Calculated properties

crystal & symmetry & functional & alloy formation enthalpy from the Cm parent compounds In2Al2P3Sb and In2Al2As3Sb [meV atom⁻¹] & reciprocal of the direction-averaged inverse hole effective mass [mₑ] \\
\hline
ordered In0.5Al0.5As0.125P0.625Sb0.25 & P1 & DFT-HSE06 & 5.246 & 0.231 \\